DFT results

At the DFT (r2SCAN) level, GaMn₂Po in P4/nmm shows a magnetic polarization (J = μ_0M) from r2SCAN of 0.00 T.
According to DFT (r2SCAN), GaNi₆Co in P6̄m2 has a magnetic moment per atom of 0.64 μB per atom.
At the DFT (r2SCAN) level, Ir₃Cr₂Ti in P4/mmm shows a cell volume per atom of 14.2 Å³ per atom.
At the DFT (r2SCAN) level, NbCrPt5 in Pm shows a highest magnetic moment on any atom of 3.04 Bohr magnetons, a μ_0M_s of 0.00 T, a spin polarization ratio at the Fermi energy (absolute value) of 0.00 % and an E(lowest non-FM order) − E(FM) of -289 meV per magnetic atom.
At the DFT (r2SCAN) level, Ti6CuGa in Pmna (remark: the magnetic order is undecided) shows a magnetic moment per atom of 0.00 μB per atom.
According to r²SCAN+rVV10, GeTeSe in P2/m has a cell volume per atom of 30.6 Å³ per atom.
At the DFT (r2SCAN) level, AuBiCeSrO₆ in P2/m shows a calculated Eg^dir of 1.19 eV.
At the r²SCAN+U level, In₅Fe₄MnO₁₅ in Cmcm shows a cell volume per atom of 11.8 Å³ per atom.
According to r²SCAN+rVV10, a (100)-oriented Bi₄Ba₃Cs₂ surface in Pnma has a surface energy σ of 0.51 J m⁻².
According to DFT (r2SCAN), a (110)-oriented ScFr₃F₆ surface in Fm3̄m has a surface energy σ of 0.24 J m⁻².
According to DFT-PBEsol, a (110)-oriented CoTa₂B₂ surface in P4/mbm has a surface energy σ of 3.41 J m⁻².
According to r²SCAN+U+rVV10, InCoF₇ in Pnma (remark: the magnetic order is undecided) has a highest magnetic moment on any atom of 0.83 Bohr magnetons, a μ_0M_s of 0.00 T and an E(lowest non-FM order) − E(FM) of 0.0 meV per magnetic atom.